monoclinic HfO2 (P21/c), Sc on Hf's site next to a vacancy of O, on the O site with 3 Hf neighbours at a mean 2.08 Å, net spin 1 μB at charge 0 and 0 μB at charge -1, in a metastable form at charge -1 by HISS (remark: this method missed its lab check) => transition level ε(0/-) measured from the VBM 5.26 eV, transition level ε(0/-) measured down from the CBM 1.32 eV